Calculated properties

According to GGA-PBE, orthorhombic AuIn8Sb (C222) has a density of 7.455 g/cm³, a mean distance to the nearest neighbour of 2.916 Å, a lattice constant a of 6.943 Å, a lattice constant b of 12.01 Å, a lattice constant c of 6.608 Å and a mean distance from the In site to its 6 nearest neighbours of 3.157 Å.
According to GGA-PBEsol, C15 CaPd2 (Fd-3m) has a density of 7.631 g/cm³, a mean distance to the nearest neighbour of 2.844 Å, a lattice constant a of 7.608 Å and a mean distance from the Ca site to its 16 nearest neighbours of 3.189 Å. In the lab, it shows a = 7.652 Å (C15).
According to r²SCAN, trigonal SrHg2As2 (P-3m1) has a density of 8.041 g/cm³, a mean distance to the nearest neighbour of 2.806 Å, a lattice constant a of 4.519 Å, a lattice constant c of 7.456 Å and a mean distance from the Hg site to its 4 nearest neighbours of 2.779 Å.
At the LDA level, WGe2SiO8 (Cmm2) shows a density of 7.147 g/cm³, a mean distance to the nearest neighbour of 1.834 Å, a lattice constant a of 6.123 Å, a lattice constant b of 6.211 Å, a lattice constant c of 5.928 Å and a mean distance from the W site to its 6 nearest neighbours of 1.952 Å.
At the GGA-PBEsol level, orthorhombic ordered Sn1.5Ge1.5N4 (Imm2) shows a density of 7.008 g/cm³, a mean distance to the nearest neighbour of 1.996 Å, a lattice constant a of 6.102 Å, a lattice constant b of 6.161 Å, a lattice constant c of 8.648 Å and a mean distance from the Sn site to its first shell of neighbours of 2.120 Å.
According to GGA-PBE, tetragonal CoCu (I4_1/amd) has a density of 8.911 g/cm³, a mean distance to the nearest neighbour of 2.514 Å, a lattice constant a of 3.615 Å, a lattice constant c of 6.988 Å and a mean distance from the Co site to its 12 nearest neighbours of 2.528 Å.
At the PBE+D3(BJ) level, monoclinic SbPN2Cl4 (Cm) shows a density of 2.714 g/cm³, a mean distance to the nearest neighbour of 1.928 Å, a lattice constant a of 6.632 Å, a lattice constant b of 11.41 Å, a lattice constant c of 5.213 Å and a β of the conventional cell of 90.79 °.
At the GGA-PBEsol level, orthorhombic Au5CuSn2 (Pmm2) shows a density of 14.79 g/cm³, a mean distance to the nearest neighbour of 2.778 Å, a lattice constant a of 4.521 Å, a lattice constant b of 5.916 Å, a lattice constant c of 5.399 Å and a mean distance from the Au site to its 12 nearest neighbours of 2.951 Å.
According to PBE+D3(BJ), hexagonal ordered MoS1.5Se0.5 (P-6m2) (ordered P-6m2 structure with 15% unlike-atom pairs) has a density of 5.699 g/cm³, a mean distance to the nearest neighbour of 2.432 Å, a lattice constant a of 3.178 Å and a lattice constant c of 24.46 Å.
At the r²SCAN level, Au2Pb (Fd-3m) (+2.4% biaxial strain in the (110) plane) shows a density of 15.03 g/cm³, a mean distance to the nearest neighbour of 2.974 Å, a shortest distance from Au to its first shell of neighbours of 2.767 Å, a longest distance from Au to its first shell of neighbours of 2.913 Å and a strain normal to the (110) plane of -2.753 %.
At the GGA-PBEsol level, MgAl2 (Fd-3m) (+0.75% biaxial strain in the (001) plane) shows a density of 2.325 g/cm³, a mean distance to the nearest neighbour of 2.847 Å, a shortest distance from Mg to its first shell of neighbours of 3.147 Å, a longest distance from Mg to its first shell of neighbours of 3.312 Å and a strain normal to the (001) plane of -0.778 %.
According to GGA-PBE, trigonal lithium indium disulfide (P3m1) has a density of 3.191 g/cm³, a mean distance to the nearest neighbour of 2.435 Å, a lattice constant a of 4.122 Å and a mean distance from the In site to its first shell of neighbours of 2.523 Å. In the lab, LiInS2 (orthorhombic, Pna21) shows a density of 3.54 g/cm³.